Relaxed structures from a DFT study of an N vacancy near the interface of SiO2 on GaN(1-100)

They can include metastable forms and reference structures, such as a clean host or a free molecule. Learned potentials proposed many of the starting structures, and made any amorphous part.

A reaction's end (Ga80H6N79O70Si35, charge +1), relaxed in r2SCAN:
270
Lattice="12.7344 0 0 0 10.3688 0 -0.7418 0.9081 25.2844" pbc="T T T"
N 10.898 4.705 0.403
Ga 10.91 2.733 0.576
N 4.581 4.846 0.622
Ga 10.936 7.939 0.629
Ga 1.402 8.047 0.589
N 10.858 9.892 0.635
N 1.473 10.036 0.589
Ga 1.413 2.798 0.666
N 7.718 4.613 0.689
N 1.404 4.751 0.654
Ga 7.75 8.02 0.685
Ga 4.603 2.889 0.787
Ga 4.563 8.067 0.792
N 4.632 10.019 0.819
Ga 7.739 2.702 0.932
N 7.707 9.988 0.896
Ga 12.485 5.427 1.44
Ga 12.526 0.241 1.47
Ga 9.342 5.367 1.527
N 12.519 2.191 1.559
Ga 6.178 5.431 1.64
Ga 2.976 5.486 1.576
N 9.354 7.314 1.623
N 12.555 7.376 1.566
Ga 9.355 0.212 1.71
Ga 2.996 0.287 1.673
N 2.99 2.238 1.671
N 9.413 2.157 1.716
N 2.929 7.426 1.662
N 6.17 7.375 1.681
Ga 6.158 0.271 1.827
N 6.119 2.21 1.827
N 12.508 4.788 3.332
Ga 12.512 2.826 3.391
N 2.976 4.819 3.426
N 9.352 4.776 3.41
Ga 12.53 8.008 3.388
N 12.534 9.971 3.358
Ga 9.374 2.824 3.504
Ga 2.979 2.864 3.482
N 6.159 4.807 3.49
Ga 2.961 8.034 3.479
Ga 6.172 8.006 3.514
Ga 9.361 7.974 3.461
N 9.358 9.93 3.519
N 2.976 9.989 3.49
Ga 6.157 2.858 3.597
N 6.157 9.955 3.607
Ga 1.357 0.263 4.331
Ga 1.351 5.432 4.306
Ga 10.95 5.43 4.313
Ga 7.779 0.232 4.446
Ga 10.971 0.212 4.364
Ga 4.549 0.259 4.447
N 1.363 2.212 4.357
N 7.782 2.192 4.447
N 10.968 2.171 4.394
Ga 7.775 5.426 4.381
Ga 4.554 5.452 4.387
N 1.359 7.384 4.38
N 4.548 7.396 4.417
N 7.775 7.369 4.419
N 10.974 7.372 4.383
N 4.541 2.213 4.454
Ga 1.391 2.797 6.191
Ga 10.91 2.777 6.212
N 1.37 4.775 6.166
N 4.556 4.811 6.235
N 7.766 4.795 6.232
N 10.907 4.76 6.173
Ga 4.551 8.034 6.249
Ga 7.792 8.013 6.248
Ga 1.325 8.091 6.169
N 1.372 10.026 6.201
N 10.966 9.973 6.223
Ga 7.766 2.838 6.266
Ga 4.561 2.854 6.266
Ga 11.108 7.995 6.251
N 4.553 9.981 6.269
N 7.768 9.962 6.274
Ga 12.496 5.075 7.133
Ga 6.167 5.439 7.147
Ga 2.955 5.453 7.124
N 9.434 7.383 7.147
N 2.959 2.204 7.15
N 6.165 2.204 7.163
N 9.351 2.183 7.19
N 12.52 2.221 7.163
Ga 9.352 5.436 7.155
N 2.913 7.425 7.166
N 6.158 7.389 7.16
Ga -0.207 10.622 7.15
Ga 2.965 10.619 7.164
Ga 6.16 10.613 7.157
Ga 9.368 10.591 7.155
H 0.608 6.822 7.761
H 1.164 6.407 8.104
Ga -0.236 2.788 9.024
Ga 6.163 2.848 8.992
Ga 9.332 2.838 9.024
Ga 2.962 2.852 8.969
N -0.247 4.752 9.02
N 2.941 4.813 8.968
N 6.165 4.802 8.989
N 9.35 4.79 8.996
Ga 6.146 8.024 9
Ga 9.374 8.021 8.976
N -0.199 10.012 9.012
N 2.954 9.982 8.994
N 6.145 9.973 8.983
N 9.354 9.971 8.994
Ga 2.957 8.042 9.052
Ga -0.177 8.144 9.322
N 1.378 2.189 9.88
N 4.561 2.195 9.866
Ga 1.363 5.447 9.942
Ga 4.556 5.449 9.877
Ga 7.761 5.411 9.939
N 7.773 7.364 9.856
Ga 4.557 10.603 9.913
Ga 7.733 10.628 9.879
Ga 10.912 10.626 9.939
N 7.737 2.215 9.954
N 10.914 2.2 9.967
Ga 10.911 5.398 9.972
N 4.544 7.4 9.971
N 10.955 7.365 9.97
Ga 1.413 10.61 9.972
N 1.411 7.416 10.143
Ga 7.769 8.038 11.647
Ga 1.375 2.874 11.666
Ga 4.549 2.853 11.67
N 1.351 4.835 11.74
N 4.552 4.812 11.678
N 4.526 9.965 11.729
N 7.72 9.983 11.677
N 10.945 9.95 11.743
Ga 7.706 2.837 11.82
Ga 10.932 2.854 11.811
N 7.781 4.779 11.796
N 10.9 4.802 11.819
Ga 4.571 8.032 11.848
Ga 10.943 8.003 11.83
N 1.382 9.943 11.785
Ga 1.431 8.03 12.103
N 2.952 2.233 12.533
N -0.168 2.152 12.627
N 6.244 7.338 12.608
Ga 9.313 10.587 12.614
N 6.084 2.143 12.719
N 9.327 2.151 12.66
Ga 2.984 5.418 12.671
Ga 6.141 5.383 12.656
N 9.307 7.419 12.665
Ga -0.209 10.556 12.722
Ga 2.969 10.626 12.742
Ga 6.131 10.55 12.673
Ga -0.223 5.372 12.783
Ga 9.326 5.436 12.83
N -0.247 7.324 12.937
N 3.097 7.374 13.125
H 9.345 2.424 13.646
Si 2.897 2.868 14.182
O 5.988 4.412 14.182
O 2.88 4.455 14.169
O 6.086 9.537 14.191
O 9.152 9.775 14.205
H 2.895 10.276 14.214
Si 0.032 2.759 14.269
Si 5.761 2.84 14.332
O -0.196 4.34 14.276
Si 6.363 7.965 14.262
Si 9.205 8.18 14.28
O -0.227 9.614 14.289
O 9.459 5.021 14.595
Si 12.143 8.077 14.551
O 1.509 2.297 14.791
O 4.278 2.357 14.831
O 5.206 7.067 14.945
Si 3.631 7.48 14.919
O 7.817 7.593 14.9
O 10.594 7.754 14.959
O 11.644 1.911 15.059
O 6.692 2.144 15.414
O 3.694 8.919 15.698
O 0.16 7.376 15.781
O 2.845 6.447 15.87
Si 9.357 4.701 16.174
O 7.897 4.125 16.525
Si 11.364 2.28 16.61
O 10.381 3.529 16.604
Si 7.273 2.683 16.823
O 8.251 1.458 17.131
O 9.622 5.879 17.242
O 0.039 2.708 17.258
Si 3.901 9.174 17.308
O 10.777 1.019 17.424
Si 0.097 7.596 17.405
Si 2.785 6.419 17.509
O 0.401 9.177 17.576
O 2.798 10.306 17.666
O 1.244 6.595 17.964
O 3.633 7.717 17.983
O 5.296 9.636 18.011
O 6.281 2.92 18.055
Si 9.354 1.06 18.202
O 3.423 5.099 18.179
O 11.474 7.305 18.207
Si 1.436 10 18.492
Si 10.116 6.536 18.631
Si 0.426 2.512 18.816
O 9.025 10.006 18.807
O 0.814 0.976 19.084
O 1.627 3.488 19.131
O 8.928 7.495 19.149
O 9.389 2.227 19.327
O 4.133 2.777 19.361
Si 3.103 4.01 19.35
Si 5.722 2.547 19.515
Si 5.632 9.843 19.615
O 11.924 2.94 19.742
O 1.822 9.006 19.681
O 6.044 1.014 19.866
O 10.437 5.584 19.926
Si 8.55 8.887 19.852
O 6.937 8.972 20.063
Si 10.58 2.383 20.42
O 4.309 9.541 20.522
O 6.361 3.438 20.717
O 3.164 4.638 20.829
Si 2.91 8.758 20.828
O 10.891 0.898 20.944
O 3.278 7.205 20.877
O 8.163 5.327 21.152
O 5.484 5.855 21.219
O 9.424 9.082 21.222
Si 9.762 5.067 21.315
O 10.077 3.483 21.485
Si 6.681 4.799 21.526
Si 3.883 5.884 21.517
O 12.064 8.975 21.768
Si 10.717 9.899 21.785
O 2.072 9.13 22.149
O 10.354 5.756 22.696
Si 0.588 9.277 22.78
O 3.486 5.807 23.099
O 0.325 10.867 23.104
O 6.684 4.679 23.154
O 10.543 10.419 23.303
O 2.642 0.894 23.835
O 8.223 11.045 23.814
O 8.273 6.601 23.933
O 5.44 11.076 23.88
Si 9.879 6.465 24.081
O 5.637 6.833 24.132
O 0.549 8.418 24.148
Si 1.106 1.289 24.242
Si 6.898 5.853 24.235
Si 9.757 1.037 24.269
O 10.106 2.601 24.353
O 0.795 2.853 24.352
Si 4.044 6.635 24.355
O 10.441 7.925 24.353
Si 6.873 1.175 24.533
Si 4.043 1.309 24.488
O 4.09 2.904 24.534
O 3.479 8.115 24.513
H 7.068 8.728 24.463
O 6.97 2.748 24.655
H 0.697 5.999 24.972

A reaction's end (Ga80H6N79O70Si35, charge +1), relaxed in r2SCAN:
270
Lattice="12.7344 0 0 0 10.3688 0 -0.7418 0.9081 25.2844" pbc="T T T"
N 10.894 4.729 0.405
Ga 10.906 2.759 0.578
N 4.574 4.865 0.628
Ga 7.724 8.042 0.649
Ga 10.931 7.964 0.607
Ga 1.398 8.071 0.577
N 10.851 9.917 0.631
N 1.466 10.061 0.584
Ga 1.407 2.823 0.667
N 7.712 4.632 0.692
N 1.399 4.775 0.657
Ga 4.597 2.911 0.794
Ga 4.558 8.086 0.771
N 4.625 10.04 0.81
Ga 7.731 2.724 0.939
N 7.697 10.009 0.886
Ga 12.481 5.455 1.442
Ga 12.521 0.268 1.464
Ga 9.337 5.387 1.522
N 12.514 2.218 1.563
Ga 2.97 5.506 1.581
Ga 6.172 5.452 1.642
N 9.328 7.335 1.572
N 2.929 7.447 1.641
N 12.547 7.405 1.551
Ga 9.344 0.241 1.697
Ga 2.99 0.311 1.668
N 9.409 2.184 1.719
N 2.982 2.261 1.676
N 6.16 7.396 1.673
Ga 6.149 0.29 1.822
N 6.112 2.229 1.831
N 12.507 4.822 3.336
Ga 12.512 2.863 3.393
N 2.97 4.837 3.434
N 9.351 4.805 3.415
Ga 9.316 8.001 3.39
Ga 12.527 8.042 3.368
Ga 2.966 8.055 3.45
N 12.526 10.007 3.358
Ga 2.974 2.884 3.49
Ga 9.366 2.856 3.507
N 6.154 4.828 3.493
Ga 6.156 8.026 3.508
N 2.968 10.012 3.484
N 9.346 9.959 3.506
Ga 6.15 2.877 3.601
N 6.148 9.974 3.602
Ga 1.354 0.3 4.33
Ga 10.957 0.282 4.336
Ga 1.347 5.449 4.324
Ga 10.951 5.446 4.329
N 1.369 7.4 4.337
N 10.926 7.393 4.288
Ga 4.541 0.274 4.449
Ga 7.768 0.255 4.442
N 1.355 2.248 4.373
N 7.778 2.214 4.447
N 10.965 2.232 4.404
Ga 7.77 5.449 4.383
Ga 4.548 5.467 4.396
N 4.536 7.414 4.419
N 7.764 7.394 4.41
N 4.536 2.228 4.458
Ga 1.441 8.12 6.098
Ga 10.858 8.121 6.051
Ga 1.365 2.834 6.218
Ga 10.945 2.837 6.238
N 1.348 4.824 6.204
N 4.552 4.823 6.242
N 7.776 4.815 6.233
N 10.973 4.835 6.219
Ga 7.758 8.03 6.246
N 1.383 10.034 6.189
N 10.924 10.035 6.191
Ga 4.555 2.865 6.273
Ga 7.766 2.857 6.268
Ga 4.543 8.037 6.259
N 4.543 9.984 6.269
N 7.759 9.978 6.27
H 12.49 7.879 6.375
Ga 2.944 5.446 7.147
N 9.428 7.397 7.135
Ga 12.523 10.595 7.145
Ga 2.961 0.265 7.171
Ga 9.347 0.269 7.161
N 2.951 2.216 7.15
N 6.164 2.211 7.161
N 9.359 2.221 7.184
N 12.521 2.19 7.171
Ga 6.168 5.438 7.155
Ga 9.371 5.437 7.162
N 2.882 7.407 7.187
N 6.147 7.391 7.162
Ga 6.15 10.621 7.161
Ga -0.197 5.266 7.261
H -0.004 6.896 7.953
Ga -0.224 2.761 9.031
Ga 2.96 2.83 8.981
Ga 6.168 2.839 8.997
Ga 9.348 2.828 9.034
N 2.949 4.793 8.976
N 6.174 4.793 8.991
N 9.364 4.782 9
Ga 6.151 8.019 9.009
Ga 9.392 8.016 8.988
N -0.196 9.884 8.97
N 2.961 9.96 8.988
N 6.149 9.967 8.98
N 9.357 9.965 8.98
N -0.217 4.696 9.087
Ga 2.954 8.02 9.073
Ga -0.14 7.967 9.269
N 7.781 7.353 9.848
N 1.382 2.131 9.881
N 4.567 2.179 9.866
Ga 4.563 5.432 9.885
Ga 7.772 5.399 9.943
Ga 4.556 10.586 9.916
Ga 7.74 10.617 9.881
Ga 10.942 10.566 9.922
N 7.744 2.204 9.952
N 10.925 2.151 9.962
Ga 1.387 5.417 9.964
Ga 10.923 5.374 9.999
N 10.942 7.334 9.999
N 4.556 7.383 9.971
Ga 1.394 10.544 9.955
N 1.456 7.364 10.177
Ga 7.779 8.016 11.649
Ga 1.381 2.833 11.666
Ga 4.555 2.83 11.674
N 4.559 4.79 11.683
N 4.532 9.941 11.728
N 10.953 9.922 11.736
N 7.726 9.96 11.673
Ga 7.714 2.818 11.822
Ga 10.942 2.814 11.809
N 1.366 4.793 11.759
N 7.788 4.761 11.797
N 10.904 4.762 11.837
Ga 10.951 7.976 11.832
N 1.385 9.904 11.777
Ga 4.577 8.007 11.855
Ga 1.44 7.991 12.107
N 2.96 2.202 12.535
N -0.161 2.116 12.631
N 6.253 7.316 12.61
Ga 9.324 10.561 12.607
N 6.093 2.121 12.718
N 9.332 2.124 12.658
Ga 2.991 5.387 12.687
Ga 6.148 5.361 12.66
N 9.312 7.395 12.673
Ga -0.201 10.52 12.718
Ga 6.137 10.528 12.671
Ga 2.969 10.596 12.735
Ga -0.213 5.335 12.79
Ga 9.334 5.413 12.837
N -0.241 7.288 12.941
N 3.109 7.346 13.135
H 9.353 2.395 13.644
Si 2.905 2.833 14.186
O 2.9 4.42 14.185
O 5.992 4.387 14.183
O 6.094 9.518 14.189
O 9.163 9.754 14.201
H 2.889 10.239 14.205
Si 0.04 2.724 14.272
Si 5.768 2.813 14.332
O -0.187 4.305 14.286
Si 6.373 7.946 14.266
Si 9.213 8.159 14.283
O -0.219 9.582 14.286
Si 12.15 8.046 14.55
O 9.452 5.006 14.603
O 1.517 2.262 14.794
O 4.288 2.318 14.83
Si 3.642 7.459 14.922
O 7.824 7.579 14.909
O 5.218 7.049 14.952
O 10.601 7.73 14.964
O 11.649 1.881 15.064
O 6.703 2.127 15.415
O 3.702 8.901 15.7
O 0.17 7.346 15.78
O 2.859 6.427 15.877
Si 9.355 4.686 16.18
O 7.896 4.112 16.538
Si 11.363 2.262 16.609
O 10.38 3.511 16.601
Si 7.268 2.67 16.828
O 8.239 1.443 17.148
O 0.035 2.693 17.261
O 9.622 5.863 17.25
Si 3.907 9.16 17.309
O 10.773 1.005 17.427
Si 0.107 7.575 17.401
Si 2.797 6.405 17.514
O 0.409 9.158 17.566
O 2.803 10.292 17.666
O 1.254 6.58 17.968
O 3.643 7.704 17.988
O 5.302 9.629 18.01
O 6.265 2.911 18.053
Si 9.354 1.059 18.21
O 3.435 5.087 18.189
O 11.483 7.29 18.203
Si 1.438 9.983 18.486
Si 10.121 6.531 18.63
Si 0.428 2.495 18.816
O 9.03 10.011 18.832
O 0.808 0.956 19.081
O 1.638 3.461 19.12
O 8.938 7.497 19.149
O 9.396 2.24 19.321
O 4.142 2.777 19.401
Si 3.103 4.003 19.36
Si 5.731 2.541 19.524
Si 5.638 9.838 19.613
O 1.825 8.988 19.675
O 11.936 2.932 19.752
O 6.057 1.007 19.867
O 10.442 5.585 19.93
Si 8.551 8.881 19.861
O 6.937 8.96 20.066
Si 10.581 2.39 20.419
O 4.31 9.546 20.518
O 6.386 3.428 20.721
O 3.13 4.647 20.834
Si 2.911 8.765 20.828
O 10.873 0.902 20.946
O 3.282 7.215 20.906
O 8.162 5.338 21.148
O 5.471 5.833 21.215
O 9.419 9.074 21.237
Si 9.761 5.072 21.316
O 10.076 3.488 21.486
Si 6.685 4.797 21.524
Si 3.872 5.879 21.524
O 12.061 8.992 21.768
Si 10.708 9.905 21.79
O 2.071 9.166 22.14
O 10.346 5.76 22.7
Si 0.588 9.304 22.772
O 3.481 5.798 23.109
O 0.317 10.893 23.099
O 6.696 4.692 23.153
O 10.536 10.435 23.307
O 2.634 0.925 23.829
O 8.217 11.075 23.807
O 8.268 6.627 23.941
O 5.433 11.111 23.868
Si 9.876 6.482 24.078
O 5.631 6.837 24.128
O 0.552 8.443 24.139
Si 1.097 1.316 24.237
Si 6.898 5.866 24.235
Si 9.752 1.063 24.265
O 10.446 7.941 24.339
O 10.103 2.627 24.353
O 0.786 2.879 24.352
Si 4.039 6.643 24.353
H 7.004 8.77 24.424
Si 6.865 1.203 24.526
Si 4.036 1.338 24.481
O 4.083 2.932 24.537
O 3.48 8.126 24.495
O 6.966 2.774 24.659
H 0.694 6.024 24.975

A reaction's end (Ga80H6N79O70Si35, charge +1), relaxed in r2SCAN:
270
Lattice="12.7344 0 0 0 10.3688 0 -0.7418 0.9081 25.2844" pbc="T T T"
N 10.89 4.708 0.411
Ga 10.902 2.736 0.579
N 4.566 4.846 0.628
Ga 10.933 7.944 0.643
Ga 1.389 8.05 0.606
N 10.85 9.896 0.641
N 1.461 10.038 0.598
Ga 1.402 2.801 0.673
N 7.705 4.617 0.69
N 1.391 4.755 0.669
Ga 7.726 8.024 0.674
Ga 4.59 2.89 0.79
Ga 4.539 8.067 0.81
N 4.618 10.019 0.825
Ga 7.723 2.706 0.925
N 7.692 9.991 0.894
Ga 12.519 0.245 1.477
Ga 9.329 5.367 1.521
Ga 12.475 5.431 1.46
N 12.508 2.196 1.569
Ga 6.164 5.432 1.641
Ga 2.964 5.489 1.589
N 9.334 7.315 1.61
N 12.544 7.381 1.602
Ga 9.339 0.219 1.702
Ga 2.985 0.288 1.683
N 2.98 2.24 1.677
N 9.397 2.162 1.711
N 2.907 7.428 1.695
N 6.155 7.376 1.682
Ga 6.144 0.273 1.828
N 6.109 2.212 1.827
Ga 12.51 2.835 3.4
N 2.965 4.821 3.438
N 9.333 4.78 3.405
N 12.5 4.802 3.359
Ga 9.318 7.98 3.428
Ga 12.535 8.015 3.43
N 12.527 9.973 3.368
Ga 9.355 2.827 3.497
Ga 2.971 2.863 3.489
N 6.146 4.806 3.489
Ga 2.935 8.034 3.52
Ga 6.148 8.007 3.513
N 9.342 9.933 3.513
N 2.967 9.987 3.498
Ga 6.144 2.857 3.597
N 6.145 9.955 3.607
Ga 10.959 0.239 4.333
Ga 1.354 0.254 4.348
Ga 1.359 5.44 4.343
Ga 10.918 5.409 4.329
Ga 7.763 0.235 4.447
N 1.357 2.203 4.357
N 7.771 2.193 4.446
N 10.952 2.178 4.381
Ga 4.547 5.449 4.399
Ga 7.756 5.426 4.382
N 4.537 7.392 4.429
N 7.755 7.371 4.417
N 10.927 7.383 4.385
Ga 4.539 0.256 4.455
N 4.533 2.21 4.458
N 1.346 7.407 4.485
H 12.428 6.343 5.718
Ga 1.415 2.767 6.194
Ga 10.883 2.752 6.209
N 1.411 4.731 6.187
N 10.876 4.706 6.181
N 4.561 4.803 6.239
N 7.755 4.793 6.228
Ga 7.733 8.01 6.25
Ga 10.801 8.131 6.151
N 1.377 10.041 6.217
N 10.942 10.026 6.214
Ga 4.563 2.85 6.273
Ga 7.751 2.838 6.267
Ga 4.554 8.021 6.265
Ga 1.395 8.111 6.334
N 4.551 9.968 6.273
N 7.756 9.957 6.272
H 12.484 6.792 6.354
Ga 12.511 4.954 7.125
Ga -0.202 0.267 7.17
N 2.974 2.192 7.162
N 6.162 2.198 7.169
N 9.328 2.184 7.196
N 12.514 2.24 7.151
Ga 2.964 5.431 7.152
Ga 6.163 5.428 7.16
Ga 9.343 5.407 7.159
N 2.96 7.386 7.217
N 6.149 7.378 7.176
N 9.377 7.37 7.155
Ga 2.978 10.62 7.185
Ga 6.15 10.61 7.169
Ga 9.328 10.617 7.181
Ga -0.128 8.039 8.938
Ga -0.222 2.784 9.03
Ga 2.972 2.842 8.983
Ga 6.17 2.841 9.003
Ga 9.338 2.839 9.037
N -0.214 4.78 8.999
N 2.962 4.798 8.976
N 6.176 4.794 8.995
N 9.358 4.789 8.996
Ga 6.153 8.02 9.019
Ga 9.388 8.019 9
N -0.2 10.005 8.99
N 2.967 9.969 9.001
N 6.151 9.969 8.988
N 9.356 9.969 8.995
Ga 2.974 8.026 9.082
N 1.384 2.175 9.871
N 4.571 2.186 9.874
Ga 4.569 5.442 9.89
Ga 7.771 5.407 9.948
Ga 1.387 5.474 9.913
N 7.781 7.359 9.858
N 11.001 7.38 9.903
Ga 4.561 10.596 9.926
Ga 7.739 10.626 9.89
Ga 10.945 10.604 9.924
N 7.744 2.213 9.961
N 10.924 2.197 9.953
Ga 10.93 5.43 9.95
N 4.566 7.39 9.99
Ga 1.394 10.577 9.954
N 1.406 7.411 10.07
Ga 4.559 2.845 11.678
Ga 1.386 2.874 11.653
N 1.366 4.837 11.711
N 4.568 4.802 11.686
Ga 7.786 8.034 11.651
N 4.54 9.959 11.74
N 7.73 9.979 11.681
N 10.957 9.951 11.727
Ga 7.717 2.834 11.831
Ga 10.943 2.855 11.797
N 7.794 4.776 11.8
N 10.917 4.803 11.792
Ga 10.989 8.005 11.756
N 1.394 9.934 11.768
Ga 4.584 8.025 11.864
Ga 1.421 8.016 12.027
N 2.956 2.226 12.527
N -0.159 2.149 12.615
N 6.263 7.333 12.611
N 9.345 7.421 12.634
Ga 9.335 10.582 12.604
N 6.095 2.138 12.728
N 9.343 2.147 12.654
Ga 2.99 5.418 12.663
Ga 6.155 5.378 12.665
Ga -0.196 10.549 12.704
Ga 6.143 10.546 12.682
Ga 2.969 10.615 12.737
Ga -0.205 5.373 12.755
Ga 9.352 5.442 12.815
N -0.23 7.323 12.905
N 3.109 7.369 13.115
H 9.37 2.419 13.64
Si 2.895 2.864 14.174
O 5.997 4.406 14.189
O 2.876 4.451 14.158
O 6.11 9.532 14.199
O 9.178 9.768 14.195
H 2.89 10.275 14.211
Si 0.036 2.76 14.254
Si 5.762 2.834 14.339
O -0.189 4.343 14.252
Si 6.387 7.96 14.263
Si 9.237 8.172 14.253
O -0.219 9.614 14.272
Si 12.164 8.072 14.521
O 9.474 5.02 14.581
O 1.508 2.296 14.785
O 4.274 2.357 14.828
O 5.224 7.068 14.946
Si 3.645 7.476 14.908
O 7.849 7.583 14.879
O 10.62 7.737 14.937
O 11.645 1.924 15.054
O 6.677 2.133 15.431
O 3.704 8.915 15.692
O 0.184 7.379 15.758
O 2.865 6.441 15.863
Si 9.363 4.706 16.16
O 7.904 4.121 16.5
Si 11.374 2.294 16.605
O 10.393 3.545 16.608
Si 7.282 2.684 16.822
O 8.267 1.464 17.126
O 9.604 5.884 17.236
O 0.049 2.721 17.255
Si 3.903 9.172 17.302
O 10.792 1.034 17.425
Si 0.104 7.591 17.381
Si 2.793 6.418 17.499
O 0.402 9.171 17.57
O 2.798 10.302 17.66
O 1.249 6.592 17.947
O 3.635 7.717 17.981
O 5.294 9.64 18.012
O 6.312 2.931 18.071
Si 9.367 1.069 18.199
O 3.427 5.1 18.178
O 11.479 7.293 18.18
Si 1.435 9.998 18.484
Si 10.117 6.54 18.617
Si 0.431 2.514 18.812
O 9.037 10.016 18.807
O 0.811 0.975 19.073
O 1.635 3.482 19.139
O 8.937 7.506 19.144
O 9.396 2.231 19.33
Si 3.11 4.012 19.348
O 4.145 2.782 19.354
Si 5.731 2.551 19.52
Si 5.631 9.845 19.615
O 11.931 2.942 19.741
O 1.82 9.012 19.682
Si 8.554 8.896 19.847
O 6.043 1.016 19.872
O 10.436 5.595 19.921
O 6.941 8.977 20.058
Si 10.587 2.391 20.421
O 4.309 9.539 20.527
O 6.358 3.441 20.731
O 3.173 4.637 20.829
Si 2.906 8.761 20.828
O 3.271 7.207 20.88
O 10.895 0.909 20.957
O 8.162 5.335 21.151
O 5.484 5.864 21.227
O 9.422 9.09 21.221
Si 9.763 5.078 21.311
O 10.084 3.495 21.484
Si 6.682 4.806 21.528
Si 3.881 5.888 21.518
O 12.058 8.975 21.778
Si 10.716 9.905 21.788
O 2.066 9.128 22.154
O 10.344 5.767 22.699
Si 0.584 9.277 22.789
O 3.479 5.811 23.101
O 0.315 10.867 23.112
O 6.689 4.693 23.158
O 10.533 10.417 23.309
O 2.628 0.893 23.841
O 8.213 11.047 23.819
O 8.267 6.621 23.95
O 5.426 11.075 23.881
Si 9.875 6.472 24.087
O 5.623 6.84 24.14
Si 1.094 1.291 24.249
Si 6.891 5.867 24.238
O 0.543 8.425 24.163
Si 9.749 1.038 24.272
O 10.098 2.602 24.358
O 0.783 2.854 24.36
Si 4.029 6.637 24.36
O 10.45 7.926 24.372
Si 6.859 1.177 24.53
Si 4.03 1.307 24.492
O 4.078 2.903 24.538
O 3.455 8.112 24.533
H 7.041 8.739 24.452
O 6.953 2.75 24.649
H 0.68 6.007 24.988
